rhombohedral Zr$_{3}$CrN$_{4}$ (R$\bar{3}$m)
functional: DFT-PBEsol
magnetic moment: 0.24 μ_B/atom

tetragonal FeAlSn (I4mm), on the lattice of FeAlGe
functional: SCAN
magnetic moment: 0.33 μ_B/atom